When O vacancy with added N near the amorphous SiO2/amorphous InGaZnO4 interface (at a depth of 2.2 Å in amorphous InGaZnO4 from interface 1) is calculated with HISS (remark: one site in one model; a lower structure may be missing; the passivant doesn't stay bonded at the defect; includes a wider rearrangement of the stack; an unsure charge correction; not checked against measurements), the passivation reaction energy (negative if exothermic) exchanging atoms with N2 molecules (Fermi level at mid-gap of amorphous InGaZnO4) is 1.36 eV and the passivation reaction energy (negative if exothermic) from NH3, releasing 3/2 H2 (Fermi level at mid-gap of amorphous InGaZnO4) is 2.59 eV. We ran HISS on the oxygen vacancy after N addition in the near-interface region of Al2O3 (amorphous) on In2O3(001) (bixbyite) (site in bixbyite In2O3, depth 4.7 Å, origin at interface 1) (remark: one site in one model; the defect moves or rebonds away from this site; includes a wider rearrangement of the stack; not checked against measurements) and found that its passivation reaction energy (negative if exothermic) exchanging atoms with N2 molecules (Fermi level at mid-gap of bixbyite In2O3) is 2.66 eV and its passivation reaction energy (negative if exothermic) from NH3, releasing 3/2 H2 (Fermi level at mid-gap of bixbyite In2O3) is 3.89 eV.